We ran DFT-r2SCAN on H_i in a supercell of m-HfO₂(001) between TaN(001) electrode slabs (3.3 Å inside the electrode from interface 1, 7.5×10¹³ per cm²) (remark: one site in one model) and found that its length of the H atom's shortest bond, to Ta is 1.83 Å.